DFT results

We ran vdW-DF-cx on monoclinic F6MoSr [#5] and found that its magnetic moment is 0.2 μB per atom.

When V substituting for Bi in Bi2Si3O9 [P63/m] (1 in 4) is calculated with DFT (r2SCAN), the lattice constant a is 6.707 Å, the lattice constant c is 9.567 Å, the mean distance from the doped site to its 3 nearest neighbours is 1.885 Å and the change in volume per atom is -3.234 %.

When a neutral Ca-on-Bi antisite defect (CaBi) (next to 6 Bi, 4 Ca and 2 In) in tetragonal Bi5Ca2In [#139] (32-atom simulation cell) is calculated with DFT (LDA), the density of states within about 0.4 eV of the Fermi level is 0.519 states/eV per atom.

We ran DFT (r2SCAN) on Al substituting for Si in hexagonal WSi2 [P6222] (1 in 18) and found that its computed gap between filled and empty levels is 0.000 eV.

When rhombohedral Cl6CuInLaTl [#146] is calculated with hybrid DFT (HSE06), the onset of strong absorption (10 per μm) is 3.723 eV, the reflectance at 589 nm is 13.04 %, the refractive index at 589 nm is 2.131, the extinction coefficient at 589 nm is 0.000, the refractive index at 193 nm is 2.561 and the extinction coefficient at 193 nm is 0.731.

We ran HISS on the tetragonal copper germanide(100) surface [#139] (thickness t = 3.7 Å) and found that its density of states within about 0.2 eV of the Fermi level is 0.251 states/eV per atom.

When the tetragonal RhW(101) surface [#123] (thickness t = 6.7 Å) is calculated with DFT-PBEsol, the work function is 5.2 eV.

We ran hybrid DFT (HSE06) on orthorhombic SbSc5Si2 [#69] and found that its density of states within about 0.4 eV of the Fermi level is 0.848 states/eV per atom.

When a neutral Sn-on-Ag antisite (next to 10 Ag and 2 Sn) in Ag7Sn [Fm-3m] (32-atom cell) is calculated with DFT-PBEsol, the density of states within about 0.4 eV of the Fermi level is 0.294 states/eV per atom.

We ran HSE06+D3 on a sheet of Mg3Sn5O8 [Cmm2] (2 layers) and found that its mean distance to the nearest neighbour is 2.044 Å, its height between the outermost atoms is 7.200 Å and its mean spacing of the layers is 4.911 Å.

When monoclinic Ge2MgO5 [#15] is calculated with DD-PBE0, the computed widest gap near the Fermi level is 5.716 eV and the computed gap between filled and empty levels is 5.716 eV.

When a neutral missing O atom (VO) in monoclinic F2OSn2 [#12] (supercell size: 30 atoms, reference: pure elements) is calculated with rVV10, the formation energy is 4.0 eV.

We ran hybrid DFT (HSE06) on a neutral missing Te atom (VTe) (next to 4 Zn) in rhombohedral MgSe5Te2Zn6 [#160] (supercell size: 42 atoms, reference: pure elements) (remark: doubtful: it includes the strain energy of another functional's geometry) and found that its formation energy is 2.9 eV.

We ran vdW-DF3-opt2 on the (010) surface of InBiTe [Pnma] (4.4 Å film) (remark: doubtful: it includes the strain energy of another functional's geometry) and found that its surface energy is 0.4 J/m².

We ran DFT (LDA) on Ag at the Fe position (AgFe) (site 2 of 2) in beta-iron disilicide (site fraction 1/8) (remark: doubtful) and found that its net spin moment of the cell is 0.192 μB and its largest spin moment on one atom is 0.055 μB.

We ran DFT-PBEsol on tetragonal CoGa4Rh3 [#123] and found that its elastic constant C13 is 156.9 GPa, its elastic constant C33 is 309.6 GPa, its elastic constant C44 is 90.29 GPa, its largest spin moment on one atom is 0.432 μB, its Poisson's ratio (Hill average) is 0.326 and its longitudinal speed of sound in a polycrystal is 5.509 km/s.